DFT results

bare (0001)-oriented rhenium surface, ordered monolayer of the phosphonic acid C10H6F17O3P (R-PO(OH)2 → RPO3H* + ½ H2, R = 1H,1H,2H,2H-perfluorodecyl), 1-molecule cell, 3.81 molecules/nm² | rev-vdW-DF2 | number of gauche bonds in the tails: 0 per cell | mean number of bonds to the surface: 3 per molecule | mean bond length from the molecule's O to the surface's Re: 2.30 Å
bare (0001)-oriented cobalt surface, ordered monolayer of the sulfonic acid C10H5F17O3S (R-SO3H → RSO3* + ½ H2, R = 1H,1H,2H,2H-perfluorodecyl), 1-molecule cell, 3.17 molecules/nm² | rev-vdW-DF2 | number of gauche bonds in the tails: 0 per cell | mean number of bonds to the surface: 3 per molecule | mean bond length from the molecule's O to the surface's Co: 2.11 Å
bare (100)-oriented ZrN surface, ordered monolayer of the amine C8H19N (R-NH2 → RNH2*, R = octyl), 1-molecule cell, 3.18 molecules/nm² | rev-vdW-DF2 | number of gauche bonds in the tails: 0 per cell | mean number of bonds to the surface: 1 per molecule | bond length from the molecule's N to the surface's Zr: 2.45 Å
hydroxylated α-Al2O3(0001), with 15.3 bridging OH per nm², ordered monolayer of the aminosilane C15H35NOSi (O-H* + R-SiMe2(NMe2) → O-SiMe2R* + HNMe2, R = 11-hydroxyundecyl), 2.56 molecules per nm², 2 per cell | rev-vdW-DF2 | number of gauche bonds in the tails: 1 per cell | mean number of bonds to the surface: 1 per molecule | mean bond length from the molecule's Si to the surface's O: 1.67 Å
bare (110)-oriented RuAl surface, ordered monolayer of the sulfonic acid C4H10O3S (R-SO3H → RSO3* + ½ H2, R = butyl), 2-molecule cell, 3.19 molecules/nm² | rev-vdW-DF2 (remark: r2SCAN+rVV10's magnetism here may be an artefact) | number of gauche bonds in the tails: 0 per cell | mean number of bonds to the surface: 3 per molecule | mean bond length from the molecule's O to the surface's Al: 2.03 Å | mean bond length from the molecule's O to the surface's Ru: 2.27 Å
H-capped Si(111) (every first-layer Si bearing a single H), ordered monolayer of the alkene C13H24 (Si-H* + R-CH=CH2 → Si-CH2CH2R*, R = undec-10-enyl), 2-molecule cell, 5.21 molecules/nm² | rev-vdW-DF2 | number of gauche bonds in the tails: 0 per cell | mean number of bonds to the surface: 1 per molecule | mean bond length from the molecule's C to the surface's Si: 1.92 Å
bare Pt(111), ordered monolayer of the carboxylic acid C9H18O2 (R-COOH → RCOO* + ½ H2, R = octyl), 4.28 molecules per nm², 2 per cell | rev-vdW-DF2 | number of gauche bonds in the tails: 0 per cell | mean number of bonds to the surface: 2 per molecule | mean bond length from the molecule's O to the surface's Pt: 2.12 Å
H-terminated diamond(111), with one H on each top C atom, ordered monolayer of the alkene C20H40 (C-H* + R-CH=CH2 → C-CH2CH2R*, R = octadecyl), 2-molecule cell, 5.21 molecules/nm² | rev-vdW-DF2 | number of gauche bonds in the tails: 0 per cell | mean number of bonds to the surface: 1 per molecule | mean bond length from the molecule's C to the surface's C: 1.58 Å